Computed values

Formula, Space group, Functional, Isotropic aggregate V_S [km/s], Debye temperature (elastic) [K]
Zn3AsBr2Cl, Pm, PET-OMAD-S (machine-learned potential), 1.730, 191.5